According to r²SCAN+U with independent particles and HSE06's gap, CoZr4As6O24 (R-3, #148) (gap: HSE06, wavelength: 589, thickness: 500) has an absorption coefficient at 589 nm of 0.00 per μm, a limiting solar efficiency of a film 500 nm thick of 0.0 %, an electronic permittivity by independent particles of 2.99 and a Abbe number of 44.7.
According to r²SCAN with independent particles and HSE06's gap, LuBa2Si2O2S4F3 (P4/mmm, #123) (gap: HSE06, wavelength: 589, thickness: 500) has an absorption coefficient at 589 nm of 0.00 per μm, a limiting solar efficiency of a film 500 nm thick of 0.0 %, an electronic permittivity by independent particles of 3.32 and a Abbe number of 30.3.
At the r²SCAN+U with independent particles and r²SCAN+U's gap level, Ca4Ni3V(P2O7)4 (P1) (gap: own, wavelength: 589, thickness: 500) shows an absorption coefficient at 589 nm of 0.00 per μm, a limiting solar efficiency of a film 500 nm thick of 5.7 % and an electronic permittivity by independent particles of 3.04.
According to r²SCAN with independent particles and HSE06's gap, K7La5H2O10 (C2/m) (gap: HSE06, wavelength: 589, thickness: 500) has an absorption coefficient at 589 nm of 0.00 per μm, a limiting solar efficiency of a film 500 nm thick of 0.0 %, an electronic permittivity by independent particles of 3.25 and a Abbe number of 32.5.
At the r²SCAN+U with independent particles and r²SCAN+U's gap level, Mn8GdSr7Se8O48 (P1, #1) (gap: own, wavelength: 589, thickness: 500) shows an absorption coefficient at 589 nm of 0.19 per μm, a limiting solar efficiency of a film 500 nm thick of 6.0 % and an electronic permittivity by independent particles of 4.62.
According to r²SCAN with independent particles and HSE06's gap, Ti16Ge8O47Te (P1, #1) (gap: HSE06, wavelength: 589, thickness: 500) has an absorption coefficient at 589 nm of 0.00 per μm, a limiting solar efficiency of a film 500 nm thick of 1.6 %, an electronic permittivity by independent particles of 3.00 and a Abbe number of 22.2.